Simulation summary

With G₀W₀@PBEsol, we obtain for Fe3Pd2 in I4/mmm an inelastic mean free path of electrons at 5 eV by G0W0 from PBEsol of 1.3 nm and a ratio of majority to minority electrons' paths at 2 eV by G0W0 from PBEsol of 32.1.